Ta3NbO10 (Pm) by DFT-PBE => bulk modulus 20 GPa
InGaPAs (Pmn21) by GFN1-xTB (tight binding) => bulk modulus 64 GPa